First-principles data

PtSnWSe₆ (space group P3m1) (P = 1 GPa) was studied in rev-vdW-DF2, where its DOS near E_F (about ±0.2 eV) equals 0.206 states/eV per atom.
Within PBEsol, LiTlIn₂C₂ (space group P6̄m2) is found to have a bulk elastic modulus of 41 GPa.
Ti2NbN3 (space group Immm) (+2.25% biaxial strain in the (001) plane) was studied in r²SCAN, where its mean atomic volume equals 10 Å³/atom.
MnCoNi2 (space group Pmmm) (-2.4% biaxial strain in the (001) plane) was studied in PBE (remark: not the ground state), where its magnetic moment per atom equals 1.5 μ_B/atom.
Within PET-OMAD-S (machine-learned potential), W₄Ti (space group R3̄m) is found to have an isotropic shear modulus μ (Hill approximation) of 92.84 GPa, a VRH Young's modulus of 247.8 GPa, an elastic tensor component C11 of 373.8 GPa, an elastic tensor component C12 of 191.3 GPa, an elastic tensor component C13 of 185.3 GPa and an elastic tensor component C33 of 377.5 GPa.
Within PBEsol, ordered Hf₀.₅Zr₀.₅Si₀.₅Ge₀.₅ (space group Pm) is found to have a mean atomic volume of 17 Å³/atom.
PtNiGeSi (space group Pm) ((100) in-plane biaxial strain of +2%) was studied in PET-OMat-S (machine-learned potential), where its mean atomic volume equals 15 Å³/atom.
Si₄C₃Ge (space group Pm) was studied in RPBE, where its calculated E_g equals 0.0 eV.